DFT results

* BaInGa<sub>2</sub>Sn (space group Imm2): r²SCAN shear elastic modulus 18.1 GPa, Young's modulus 48.0 GPa, negative ratio of transverse to axial strain 0.32, ρ 6.29 g cm⁻³, bulk modulus under hydrostatic loading 45.4 GPa, universal anisotropy index A^U 3.3
* Zn<sub>3</sub>Ga (space group I4/mmm): r²SCAN PDOS(E<sub>F</sub>) of zinc 3d orbitals per eV per atom of Zn 0.010, PDOS(E<sub>F</sub>) of gallium 4s orbitals per eV per atom of Ga 0.071, PDOS(E<sub>F</sub>) of gallium 4p orbitals per eV per atom of Ga 0.37
* Rb2LiCmBr6 (space group Fm-3m): r²SCAN+rVV10 300 K effective density of valence-band states N<sub>V</sub> 5.5e+20 per cm³, energy separation to the next valence band of the same spin 0.00 eV, energy offset to the valence-band maximum of the other spin channel 0.10 eV
* MnNb<sub>2</sub>Se<sub>6</sub> (space group C2/m): r²SCAN+rVV10 net spin moment 0.0 μB per atom